crystal & symmetry & theory & N(E) within ~0.2 eV of EF [states/eV per atom] & mean Fermi speed [10⁵ m/s] & unscreened plasma energy averaged over polarisation directions [eV] & intraband plasma energy for polarisation parallel to the basal plane [eV] & ħω_p,c [eV] & mean ρ0 × λ over crystal directions [10⁻¹⁶ Ω m²] \\
\hline
hcp Y & P63/mmc & GGA-PBEsol & 1.943 & 2.592 & 4.160 & 3.510 & 5.224 & 9.819 \\